Calculated properties

1. CaSn₂Te₃, thin (001)-oriented layer, around 13 Å thick, {110} surface in the parent cubic setting, substitutional Se on the outermost Te sites: HSE06 theoretical VBM–CBM gap 1.1 eV
2. Zn₃Sn₅O₈ (space group P4mm): rVV10 harmonic mean of the directional hole effective masses 1.496 m0
3. α-cristobalite BeF₂ (space group P4₁2₁2), substitutional Cl impurity at the F site, 1 out of 16: HISS theoretical maximum gap around the Fermi energy 8.822 eV, theoretical gap between the highest occupied and lowest unoccupied levels 8.822 eV
4. AlSi₂O₆ (space group C222), substitutional Ge impurity at the Al site, 1 out of 4: r2SCAN density of states within about 0.4 eV of the Fermi energy 0.553 states/eV per atom
5. Y₂Pt₄InGa (101̄0) surface (space group P3̄m1), 3.8 Å thin film: r2SCAN nearest-neighbor distance averaged over all atoms 2.643 Å, z_max − z_min of the slab's atomic positions 2.328 Å, shortest interatomic contact 2.624 Å
6. HfZrN₂ (112̄0) surface (space group P6̄m2), 6.3 Å thin film: r2SCAN WF 3.9 eV
7. GaAlAsSb (010) surface (space group Pmm2), 18.8 Å thin film: TASK conduction band minimum below the vacuum level 3.6 eV
8. FrCdI₃ (001) surface (space group C2/m), 6.1 Å thin film: mBEEF ionization potential 6.6 eV